Calculated properties

Task: estimate the PBEsol on r2SCAN+rVV10 geometries result for Ca-doped SrHfO3 perovskite (6 Ca replacing Sr per 8 f.u.) (one quasi-random atomic arrangement, vanishing stress tensor, symmetry P21/m, pseudo-cubic axes a, b, c from shortest to longest) (remark: not checked against measurements).
Answer: average BEC of Hf along a 5.60 e, mean Born charge of hafnium in the b direction 5.61 e, ⟨Z*cc⟩ of Hf 5.68 e, average BEC of O along a -2.66 e, mean Born charge of oxygen in the b direction -2.69 e and ⟨Z*cc⟩ of O -2.72 e

Task: estimate the PBEsol on r2SCAN+rVV10 geometries result for Hf-doped CaTiO3 perovskite (5 Hf replacing Ti per 8 f.u.) (single SQS, zero stress, space group P1, pseudocubic axes with a ≤ b ≤ c) (remark: not checked against measurements).
Answer: average BEC of Hf along a 6.04 e, mean Born charge of hafnium in the b direction 5.69 e, ⟨Z*cc⟩ of Hf 5.78 e, average BEC of O along a -2.81 e, mean Born charge of oxygen in the b direction -2.72 e and ⟨Z*cc⟩ of O -2.75 e

Task: estimate the PBEsol on r2SCAN+rVV10 geometries result for Hf-doped BaTiO3 perovskite (5 Hf replacing Ti per 8 f.u.) (one quasi-random cell, stress-free, space group Amm2, pseudocubic axes a ≤ b ≤ c) (remark: not checked against measurements).
Answer: average BEC of Hf along a 6.31 e, mean Born charge of hafnium in the b direction 6.03 e, ⟨Z*cc⟩ of Hf 6.03 e, average BEC of O along a -2.98 e, mean Born charge of oxygen in the b direction -2.87 e and ⟨Z*cc⟩ of O -2.87 e